Calculated properties

rhombohedral Ti2MoCr (R-3m, No. 166) was studied in r2SCAN, where its formation energy equals -0.03 eV per atom.
monoclinic La2VTe4 (P21/m, No. 11) was studied in r²SCAN+rVV10, where its formation energy equals -1.49 eV per atom.
Within r2SCAN, rhombohedral AgRhTe2 (R3m, No. 160) is found to have a formation energy of -0.26 eV per atom.
Nb3P4 (R-3m) was studied in r²SCAN+rVV10, where its formation energy equals -0.86 eV per atom.
orthorhombic Na2CdGeS4 (Pmn21, No. 31) was studied in r²SCAN+rVV10, where its formation energy equals -0.92 eV per atom.
Within r2SCAN, BaCuAlAs2 (I-4m2) is found to have a formation energy of -0.82 eV per atom.
Within r²SCAN+rVV10, Co5SiP2 (I-4m2) is found to have a formation energy of -0.23 eV per atom.
Within r²SCAN+rVV10, Pb2ZrO5 (I4/mmm) is found to have a formation energy of -2.02 eV per atom.
Within r²SCAN+rVV10, rhombohedral Mo5Se8 (R3m, No. 160) is found to have a formation energy of -0.41 eV per atom.
Within r2SCAN, tetragonal LaMnFeCrN4 (I-4, No. 82) is found to have a formation energy of -0.73 eV per atom.
tetragonal MgZrSe3 (I41/amd, No. 141) was studied in r²SCAN+rVV10, where its formation energy equals -1.48 eV per atom.
Within r²SCAN+rVV10, monoclinic Pd5Te4 (P2/c, No. 13) is found to have a formation energy of -0.22 eV per atom.
Within r2SCAN, tetragonal Fe4Si7 (P-4c2, No. 116) is found to have a formation energy of -0.09 eV per atom.
hexagonal Cu2FeSc4AlO10 (P-6m2, No. 187) was studied in r²SCAN+U, where its formation energy equals -2.98 eV per atom.
Within r2SCAN, cubic Nb8Fe7CoSb8 (F-43m, No. 216) is found to have a formation energy of -0.25 eV per atom.
CaAgO2 (C2/m) was studied in r2SCAN, where its formation energy equals -1.67 eV per atom.
Within r2SCAN, orthorhombic Mn2Au3Si (Cmcm, No. 63) is found to have a formation energy of -0.17 eV per atom.
triclinic CuMoTe2S6 (P1, No. 1) was studied in r²SCAN+rVV10, where its formation energy equals -0.31 eV per atom.
tetragonal Ca3Sb2S3 (P4/nmm, No. 129) was studied in r2SCAN, where its formation energy equals -1.73 eV per atom.
Y4CoSi2 (C2) was studied in r2SCAN, where its formation energy equals -0.45 eV per atom.
Within r2SCAN, hexagonal Cr3WN4 (P-6m2, No. 187) is found to have a formation energy of -0.45 eV per atom.
rhombohedral SrScRhS4 (R3m, No. 160) was studied in r2SCAN, where its formation energy equals -1.53 eV per atom.
Within r2SCAN, orthorhombic Li3SrGaSe4 (Pnma, No. 62) is found to have a formation energy of -1.44 eV per atom.
Within r²SCAN+rVV10, SnS3 (R-3m) is found to have a formation energy of -0.30 eV per atom.
Co7Si (Fm-3m) was studied in r2SCAN, where its formation energy equals -0.07 eV per atom.
V2NiCu (P21/m) was studied in r2SCAN, where its formation energy equals -0.10 eV per atom.
orthorhombic Sc2Si3 (Pmmn, No. 59) (no spin) was studied in r²SCAN+rVV10, where its formation energy equals -0.66 eV per atom.
Rb10MnGa3Al6O20(OH)4 (P1) was studied in r²SCAN+rVV10, where its formation energy equals -2.26 eV per atom.
hexagonal BaGe2NbN5 (P63mc, No. 186) was studied in r2SCAN, where its formation energy equals -0.68 eV per atom.
Within r2SCAN, orthorhombic CaIrO3F (Pca21, No. 29) is found to have a formation energy of -2.09 eV per atom.
triclinic Au2SnMoS6 (P1, No. 1) was studied in r²SCAN+rVV10, where its formation energy equals -0.45 eV per atom.
Within r²SCAN+rVV10, monoclinic ZnAl2SnO6 (Cm, No. 8) is found to have a formation energy of -2.59 eV per atom.